Within phonons alone in r²SCAN, at 300 K, rhombohedral Sn2Au7Rb4 in R-3m, no. 166 is found to have a mean free path of conduction electrons at 300 K with the r2SCAN meta-GGA of 5.5 nm.

Within phonons alone in r²SCAN, at 300 K, monoclinic Sc3SiSe2 in C2/m, no. 12 is found to have a mean free path of conduction electrons at 300 K with the r2SCAN meta-GGA of 10.3 nm.

Within phonons alone in r²SCAN, at 300 K, rhombohedral Zr2MgB4C in R-3m, no. 166 is found to have a mean free path of conduction electrons at 300 K with the r2SCAN meta-GGA of 13.7 nm.

Within phonons alone in r²SCAN, at 300 K, hexagonal HfN in P63/mmc, no. 194 is found to have a mean free path of conduction electrons at 300 K with the r2SCAN meta-GGA of 15.6 nm.

Within phonons alone in r²SCAN, at 300 K, Ca2Cu9Au in P-6m2 is found to have a mean free path of conduction electrons at 300 K with the r2SCAN meta-GGA of 15.4 nm.

tetragonal Zr2CN in P4/mmm, no. 123 was studied in phonons alone in r²SCAN, at 300 K, where its mean free path of conduction electrons at 300 K with the r2SCAN meta-GGA equals 8.7 nm.

Within phonons alone in r²SCAN, at 300 K, orthorhombic Au4AgRb in Cmmm, no. 65 is found to have a mean free path of conduction electrons at 300 K with the r2SCAN meta-GGA of 14.5 nm.

Within phonons alone in r²SCAN, at 300 K, hexagonal InY3S2 in P63/mmc, no. 194 is found to have a mean free path of conduction electrons at 300 K with the r2SCAN meta-GGA of 2.7 nm.

Na3Au2 in P42/mnm was studied in phonons alone in r²SCAN, at 300 K, where its mean free path of conduction electrons at 300 K with the r2SCAN meta-GGA equals 14.4 nm.

trigonal Cu2SrLiSb2 in P-3m1, no. 164 was studied in phonons alone in r²SCAN, at 300 K, where its mean free path of conduction electrons at 300 K with the r2SCAN meta-GGA equals 10.2 nm.

Within phonons alone in r²SCAN, at 300 K, tetragonal HfTe in P4/nmm, no. 129 is found to have a mean free path of conduction electrons at 300 K with the r2SCAN meta-GGA of 4.3 nm.

orthorhombic Bi3Rh in Pnma, no. 62 was studied in phonons alone in r²SCAN, at 300 K, where its mean free path of conduction electrons at 300 K with the r2SCAN meta-GGA equals 2.9 nm.

Within phonons alone in r²SCAN, at 300 K, KCo2As2 in I4/mmm is found to have a mean free path of conduction electrons at 300 K with the r2SCAN meta-GGA of 10.7 nm.

Within phonons alone in r²SCAN, at 300 K, hexagonal Ga2Rh3Ba in P6/mmm, no. 191 is found to have a mean free path of conduction electrons at 300 K with the r2SCAN meta-GGA of 10.4 nm.

Within phonons alone in r²SCAN, at 300 K, cubic AlBe4Pt in F-43m, no. 216 is found to have a mean free path of conduction electrons at 300 K with the r2SCAN meta-GGA of 9.2 nm.

Within phonons alone in r²SCAN, at 300 K, rhombohedral Ti2CN in R-3m, no. 166 is found to have a mean free path of conduction electrons at 300 K with the r2SCAN meta-GGA of 7.0 nm.